| crystal | space group | case | method | result |
|---|---|---|---|---|
| kesterite CZTS | - | -4.5% strain along [001], no Poisson relaxation | vdW-DF-cx | energy relative to the unstrained cell 12.69 meV/atom; uniaxial stress, positive in tension -4.619 GPa |
| cupric oxide | P42/mmc | (100) biaxial strain, ε = +3% | PET-MAD-S 1.6 (machine-learned potential) | energy relative to the unstrained cell 19.95 meV/atom; mean in-plane stress, positive in tension 9.797 GPa |
| Pb4SSe2Te | Cm | ε_[001] = -1%, uniaxial | GGA-PBEsol | energy relative to the unstrained cell 0.473 meV/atom; uniaxial stress, positive in tension -0.518 GPa |
| AlGa3InSb5 | R3m | (0001) biaxial strain, ε = -1% | PET-OMat-S (machine-learned potential) | energy relative to the unstrained cell 1.865 meV/atom; mean in-plane stress, positive in tension -0.979 GPa |